Calculated properties

Compound  Theory  Unit-cell parameter a [Å]  Theoretical density [g/cm3]  Nearest-neighbor distance averaged over all atoms [Å]  Shortest Pb–X distance (X in the first shell) [Å]  Maximum distance from Pb to its first-shell neighbors [Å]  measured
rocksalt lead selenide  GGA-PBEsol  6.094  8.398  3.047  3.047  3.047  a = 6.124 Å (halite, 298 K), density = 8.3 g/cm³ (rock salt, 300 K)